DFT results

orthorhombic YF3 in Pnma, orthorhombic; DFT-r2SCAN; D_calc 5.06 g/cm3; E_compound − E_competing phases -1051 meV/atom; atomisation energy per atom 6.18 eV atom⁻¹; vs lab value: density = 5.069 g/cm³, cohesive energy = 6.14 eV per atom (heats of formation)
EuTi2Bi2O in P4/mmm, tetragonal; DFT-r2SCAN; computed band gap Eg 0.00 eV
Ba3SrMg2Si4O14 in Cm; derived from diffusion Monte Carlo on cohesion (with LDA's fixed nodes) and from the RPA on formation and cohesion (on r2SCAN's orbitals); RPA underestimation of the cohesive energy 0.23 eV atom⁻¹
Al3BC3 in P63/mmc, hexagonal; AFQMC on the volume (with the RPA's size correction); B0 (AFQMC) 160 GPa; AFQMC equilibrium volume 11.46 Å3/atom; volume correction ΔV/V from AFQMC 0.9 %; vs lab value: Al3BC3 (phase not stated): bulk modulus = 123 GPa (ceramic)
Hf3SnO8 in P2, monoclinic; G0W0 from r2SCAN; computed direct–fundamental quasiparticle gap difference (G₀W₀, electron–hole interaction neglected) 0.14 eV
YCu4Al2 in I4/mmm, tetragonal; DFT-r2SCAN; compression modulus 120 GPa
LaPdPt3B in P6/mmm; DFT-r2SCAN; V/N 16.7 Å3/atom
Y15C19 in P4/mnc; DFT-r2SCAN; V/N 15.2 Å3/atom